When the aqueous oxidation of the Si-C bond of Si(OH)3-CH3 (a cluster model of a low-k organosilicate) by peracetic acid (with 3 extra water molecules treated explicitly, 1 mol L⁻¹ etchant, oxidation via a multistep mechanism) is calculated with ωB97M-V/SMD//B3LYP-D4 (remark: this method missed its lab check; probably too high, as this functional overestimates saddles with a long O-O bond), the electronic energy of the second transition state relative to the separated reactants (C-O forms, Si-C breaks, O-O breaks and H transfer) is 94.5 kJ/mol.
When the aqueous oxidation of the Si-H bond of Si(SiH3)(SnH3)(OH)-H (a cluster model of SiGeSn) by HO2⁻ (3 further explicit waters, etchant at 1 mol/L, multistep oxidation) is calculated with ωB97M-V/SMD//B3LYP-D4 (remark: this method missed its lab check; probably too high, as this functional overestimates saddles with a long O-O bond), the electronic energy of the second transition state relative to the separated reactants (H-O forms, Si-H breaks, O-O breaks and 2 H transfers) is 3.0 kJ/mol.